Simulation summary

formula & symmetry & system & theory & remark & result \\
\hline
Mn1 O8 Pb1 Sb2 & Cmmm, No. 65 & - & rMS-RPBEl & - & density of states within about 0.4 eV of the Fermi level 0.141 states/eV per atom; spin polarisation near the Fermi level 9.45 %; largest spin moment on one atom 3.581 μB \\
TaMoNiAl$_{9}$ intermetallic & R3, No. 146 & at a pressure of 20 GPa & DFT-r2SCAN & - & density of states within about 0.4 eV of the Fermi level 0.392 states/eV per atom \\
Fe1 I1 S2 & C2/m, No. 12 & (001) biaxial strain, ε = +3% & DFT-r2SCAN & - & density of states within about 0.4 eV of the Fermi level 0.457 states/eV per atom; largest spin moment on one atom 0.995 μB \\
palladium platinum silicide PdPt$_{3}$Si$_{4}$ & P-1, No. 2 & -4.5% strain along the [100] axis, no transverse cell relaxation & DFT-PBEsol & - & density of states within about 0.4 eV of the Fermi level 0.240 states/eV per atom; energy relative to the unstrained cell 30.55 meV/atom; uniaxial stress, positive in tension -15.61 GPa \\
Pt$_{2}$Ni$_{3}$TiAl$_{6}$ intermetallic & Amm2, No. 38 & +2.25% strain applied along the [100] axis & DFT-r2SCAN & doubtful: the average over energy may be far from the value at the Fermi level itself, and can even change the other way & density of states within about 0.4 eV of the Fermi level 0.434 states/eV per atom \\
ordered Pt$_{3}$Al$_{0.5}$In$_{0.5}$ & I4/mmm, No. 139 & - & DFT-r2SCAN & - & density of states within about 0.4 eV of the Fermi level 0.615 states/eV per atom \\
ordered TaPtGe$_{0.5}$Si$_{0.5}$ & Pmc2$_{1}$, No. 26 & lattice fixed to that of Ta$_{2}$Ni$_{2}$GeSi & DFT-PBEsol & - & density of states within about 0.4 eV of the Fermi level 0.475 states/eV per atom \\
Co$_{2}$AgCu intermetallic & Pmma, No. 51 & - & DFT-r2SCAN & - & density of states within about 0.4 eV of the Fermi level 0.589 states/eV per atom; spin polarisation near the Fermi level -53.56 %; largest spin moment on one atom 1.924 μB; energy relative to the P4mm order 0.630 meV/atom \\
magnesium manganese copper nitride MgMnCu$_{2}$N & P4/mmm, No. 123 & - & PBEsol+SOC & - & density of states within about 0.4 eV of the Fermi level 0.399 states/eV per atom; largest spin moment on one atom 2.574 μB; largest orbital moment on one atom, in size 0.032 μB \\
vanadium carbide V$_{5}$C$_{6}$ & Cmmm, No. 65 & - & DFT-r2SCAN & - & density of states within about 0.4 eV of the Fermi level 0.528 states/eV per atom \\
hexagonal Laves phase Mn$_{2}$Co$_{3}$Ge & - & -1.5% biaxial strain parallel to (11-20), zero out-of-plane strain & DFT-HSE06 & - & density of states within about 0.4 eV of the Fermi level 0.298 states/eV per atom; spin polarisation near the Fermi level -14.63 %; largest spin moment on one atom 4.144 μB; energy relative to the unstrained cell 5.740 meV/atom; mean in-plane stress, positive in tension -4.927 GPa \\
Ge1 N2 V3 & P6$_{3}$/mmc, No. 194 & - & SOGGA11 & - & density of states within about 0.4 eV of the Fermi level 0.927 states/eV per atom \\
Fe$_{2}$ZnAl intermetallic & I4/mmm, No. 139 & ferromagnetic configuration & WC & - & density of states within about 0.4 eV of the Fermi level 0.682 states/eV per atom; spin polarisation near the Fermi level -56.83 %; largest spin moment on one atom 2.331 μB \\
Co$_{4}$Au$_{5}$ intermetallic & I4/mmm, No. 139 & NSP calculation & DFT (LDA) & - & density of states within about 0.4 eV of the Fermi level 2.096 states/eV per atom \\
As2 Ni8 P1 & C2/m, No. 12 & (001) biaxial strain, ε = +0.8% & DFT-HSE06 & - & density of states within about 0.4 eV of the Fermi level 0.312 states/eV per atom \\
nickel platinum silicide NiPt$_{3}$Si$_{8}$ & Pm-3m, No. 221 & +2.4% biaxial strain parallel to (110), zero out-of-plane strain & BLYP & - & density of states within about 0.4 eV of the Fermi level 0.346 states/eV per atom \\